Cs3ClBr2 (P-3m1, #164) | HSE06 hybrid DFT | lowest optical-branch frequency at the BZ center (negative for an imaginary mode): 35.26 cm⁻¹
ScZrP2 (P4/mmm, #123) | BEEF-vdW | V/N: 18.6 Å³/atom
In2Al3As2Sb3 (R3m, #160), -1.5% biaxial strain in the (0001) plane | SevenNet-0 (machine-learned potential) (remark: without LO-TO splitting) | highest Γ-point phonon frequency: 303 cm⁻¹
HgMg3S2Se2 (Pmm2, #25) | DFT (PBEsol) | formation enthalpy: -1.03 eV atom⁻¹
MgCdSnSe2S (Cm, #8) | mBEEF (remark: doubtful: it includes the strain energy of another functional's geometry) | ΔE_mix vs. P3m1 MgCdSnS3 and P3m1 MgCdSnSe3: 5.156 meV atom⁻¹
B11 TiCu, -2.4% biaxial strain in the (100) plane | PET-OMAD-S (machine-learned potential) | energy relative to the unstrained structure: 6.711 meV atom⁻¹ | avg. in-plane stress (+ = tension): -3.317 GPa
WPtRu (P4/nmm, #129) | DFT (PBEsol) | incompressibility: 311 GPa
La2Al2Se3S (Pm, #6) | HSE06 hybrid DFT | computed band gap: 1.65 eV